Task: estimate the rev-vdW-DF2 result for SiHN(CH3)2(a) → N(CH3)2(a) + SiH(a) on the (110) face of CsCl-prototype RuSi terminated by both Ru and Si.
Answer: breaking N-Si bond distance at the TS 3.23 angstrom, TS imaginary mode frequency with a frozen slab (absolute value) 32 cm⁻¹, net Bader charge of the adsorbate at the transition state -0.27 e and zero-point vibrational energy correction to the forward reaction barrier -0.07 eV

Q: What does rev-vdW-DF2 give for the surface reaction SiCl3N(CH3)2_ads → N(CH3)2_ads + SiCl3_ads on TaSi2(10-12), Si termination?
A: The breaking N-Si bond distance at the TS is 2.43 angstrom, the TS imaginary mode frequency with a frozen slab (absolute value) is 110 cm⁻¹, the net Bader charge of the adsorbate at the transition state is -1.08 e and the zero-point vibrational energy correction to the forward reaction barrier is -0.06 eV.

Task: estimate the rev-vdW-DF2 result for the fragmentation of Ru(0001)-bound SiN(C(CH3)(NCH3))(CH3) into adsorbed atomic silicon and adsorbed N,N'-dimethylacetamidinate (Me-amd) (Me-amd: N,N'-dimethylacetamidinate).
Answer: breaking N-Si bond distance at the TS 2.76 angstrom, TS imaginary mode frequency with a frozen slab (absolute value) 89 cm⁻¹, net Bader charge of the adsorbate at the transition state 0.12 e and zero-point vibrational energy correction to the forward reaction barrier -0.01 eV

Q: What does rev-vdW-DF2 give for the surface reaction SiHN(CH3)2_ads → N(CH3)2_ads + SiH_ads on Mo5Si3(110), Si termination?
A: The breaking N-Si bond distance at the TS is 2.54 angstrom, the TS imaginary mode frequency with a frozen slab (absolute value) is 172 cm⁻¹, the net Bader charge of the adsorbate at the transition state is -0.59 e and the zero-point vibrational energy correction to the forward reaction barrier is -0.05 eV.

Q: What does rev-vdW-DF2 give for SiClN(CH3)2(ads) → N(CH3)2(ads) + SiCl(ads) on C54-phase TiSi2(111) with Si termination?
A: The breaking N-Si bond distance at the TS is 2.13 angstrom, the TS imaginary mode frequency with a frozen slab (absolute value) is 24 cm⁻¹, the net Bader charge of the adsorbate at the transition state is -0.78 e and the zero-point vibrational energy correction to the forward reaction barrier is -0.02 eV.

Q: What does rev-vdW-DF2 give for the reaction SiH2N(C(CH3)(NCH3))(CH3)* → Me-amd* + SiH2* on Sc/Si-terminated ScSi(010) (axes c < a < b) (Me-amd: N,N'-dimethylacetamidinate) (remark: the program warned about an electronic state)?
A: The breaking N-Si bond distance at the TS is 2.26 angstrom, the TS imaginary mode frequency with a frozen slab (absolute value) is 180 cm⁻¹, the net Bader charge of the adsorbate at the transition state is -1.12 e and the zero-point vibrational energy correction to the forward reaction barrier is -0.02 eV.

Q: What does rev-vdW-DF2 give for SiN(CH3)2* + H* → HN(CH3)2* + Si* on an Si-terminated tetragonal-phase MoSi2(112) slab (remark: the saddle is only one stage's, and another may be higher; DFT didn't follow the whole path)?
A: The breaking N-Si bond distance at the TS is 1.84 angstrom, the length of the forming N-H bond in the transition state is 1.40 angstrom, the TS imaginary mode frequency with a frozen slab (absolute value) is 1263 cm⁻¹, the net Bader charge of the adsorbate at the transition state is 0.03 e and the zero-point vibrational energy correction to the forward reaction barrier is -0.05 eV.

Q: What does rev-vdW-DF2 give for SiN(CH3)2* → N(CH3)2* + Si* on the (10-12) face of NbSi2 terminated by Si (remark: a lower path, on which other bonds change too, may exist)?
A: The breaking N-Si bond distance at the TS is 2.75 angstrom, the TS imaginary mode frequency with a frozen slab (absolute value) is 82 cm⁻¹, the net Bader charge of the adsorbate at the transition state is -0.77 e and the zero-point vibrational energy correction to the forward reaction barrier is -0.03 eV.